At the PBEsol ΔSCF level, LuAlO₃ perovskite shows a Ce³⁺ Stokes shift of 0.50 eV. At the r2SCANh level, KCdAu₃(CN)₆ (space group P312) shows a total magnetic moment per atom of 0.00 Bohr magnetons per atom. At the r2SCAN with spin-orbit coupling level, ordered Sr₀.₅Ca₀.₅SnN₂ (space group R3̄m) shows a VB-edge spin splitting Δ_v from r2SCAN of 0.000 meV, a valence-band-edge Rashba constant calculated with r²SCAN of 0.00 eV Å, a r²SCAN spin-splitting energy ΔE at the CBM of 0.000 meV, a Rashba parameter at the conduction band minimum (r2SCAN) of 0.00 eV Å and a valley splitting energy at the top of the valence band with the r2SCAN meta-GGA of 0.000 meV. According to r2SCAN meta-GGA, Zn₂NF (space group I4₁/amd) has a total magnetic moment per atom of 0.00 Bohr magnetons per atom. At the r2SCAN meta-GGA level, K₂BaSnSe₄ (space group I4̄2m) shows a D_calc of 4.29 g/cm³, an energy above the lowest-energy combination of other phases of 17 meV/atom and an atomisation energy per atom of 3.53 eV/atom. Experimentally, K2BaSnSe4 (trigonal) has a density of 4.142 g/cm³ (single crystal, 153 K, calculated from X-ray cell). At the DD-RSH-CAM level, Mg₃H(BH₄)₅ (space group Cc) shows a calculated energy gap of 9.92 eV. According to r2SCAN meta-GGA, SnGeS2 (space group Pmc21) has a D_calc of 4.49 g/cm³, an energy above the lowest-energy combination of other phases of 36 meV/atom and an atomisation energy per atom of 3.63 eV/atom. According to r2SCAN meta-GGA, Li₄Fe₄N₅ (space group I4̄m2) has an enthalpy of formation of -0.29 eV/atom. At the r2SCAN meta-GGA level, quaternary Heusler MnCoNiSn (space group F4̄3m) shows an enthalpy of formation of -0.22 eV/atom. According to r2SCAN meta-GGA, ordered Hg₀.₅Cd₀.₅Se (space group P4̄m2) has a K_0 of 51 GPa. According to r2SCAN meta-GGA, GdPd₃As₂ (space group C2/m) has a D_calc of 9.69 g/cm³, an energy above the lowest-energy combination of other phases of -10 meV/atom, an atomisation energy per atom of 4.52 eV/atom and an electronic density of states at the Fermi level N(E_F) of 0.44 per eV per atom. At the HSE06+D3 level, Li₄NbSe₂Cl₃ (space group R3m) shows a total magnetic moment per atom of 0.00 Bohr magnetons per atom. At the r2SCAN meta-GGA level, TlBa2PaO6 (space group R-3) shows a calculated energy gap of 3.07 eV. According to r2SCAN meta-GGA, Mn₂Ga₂O₇ (space group Fd3̄m) has a total magnetic moment per atom of 0.55 Bohr magnetons per atom. According to r2SCAN meta-GGA, NaSr2LaTe4 (space group Pm) has a volume per atom of 36.6 Å^3/atom. According to r2SCAN meta-GGA, LaIr₄Pb (space group F4̄3m) has a K_0 of 189 GPa.